LDA+SOC predicts that rhombohedral cadmium molybdenum fluoride CdMoF₆ (R-3, rhombohedral) has a largest spin moment on one atom of 1.650 μB and a largest orbital moment on one atom, in size of 0.297 μB.
TASK gives MgMnW2O8 (P2) (spins up-up-down) a largest spin moment on one atom of 4.521 μB.
HSE03 predicts that tetragonal titanium(III) oxyfluoride (P4₁2₁2, tetragonal) (on the lattice of VOF) has a largest spin moment on one atom of 0.726 μB.
r2SCAN+D3(BJ) gives triclinic vanadium sulfide VS₃ (P-1, triclinic) (+1.5% shear strain between [100] and [010]) a largest spin moment on one atom of 1.127 μB, an energy relative to the unstrained cell of 0.400 meV/atom and a shear stress of 0.486 GPa.
HSE06 hybrid DFT predicts that trigonal strontium osmium iron oxide SrOsFeO₆ (P-31m, trigonal) (remark: not the ground state) has a largest spin moment on one atom of 2.767 μB.
HSE06 hybrid DFT predicts that cubic chromium silver zinc oxide Cr₄AgZnO₈ (F-43m, cubic) (remark: doubtful: the result may have an error that comes from the set-up or the analysis) has a largest spin moment on one atom of 2.508 μB.
LAK predicts that rhombohedral Ba1 Ni1 O8 Se2 (R-3, rhombohedral) has a largest spin moment on one atom of 1.735 μB.
SCAN predicts that triclinic C₁₄H₈Fe₂N₆O₄S₄ (P-1, triclinic) (at 8 GPa) has a largest spin moment on one atom of 2.618 μB.
As measured, YVO3 (phase not stated) has an ordered moment of 1 μB (for V, C-type phase between 77 and 116 K, noncollinear, neutron scattering). DFT (PBEsol) predicts that cubic yttrium vanadium oxide YVO₃ (Pm-3m, cubic) (remark: doubtful) has a largest spin moment on one atom of 0.371 μB.
HSE06 hybrid DFT predicts that rhombohedral caesium hexafluorouranate(V) (R-3, rhombohedral) has a largest spin moment on one atom of 1.075 μB.
r2SCAN+rVV10 predicts that MnPdPtO6 (P312) has a largest spin moment on one atom of 2.915 μB.
BLYP+U predicts that tetragonal Cl1 Er1 O4 Sb2 (P4/mmm, tetragonal) has a largest spin moment on one atom of 2.801 μB.